Computed values

When strontium astatide (SrAt₂) in P3̄m1, trigonal is calculated with HSE06, the calculated direct band gap is 3.71 eV, the calculated E_g^SOC is 2.79 eV and the calculated direct band gap with SOC is 2.79 eV.
We ran HSE06 on TlRb₃S₃ in C2/m, monoclinic and found that its calculated direct band gap is 2.86 eV, its calculated E_g^SOC is 2.85 eV and its calculated direct band gap with SOC is 2.85 eV.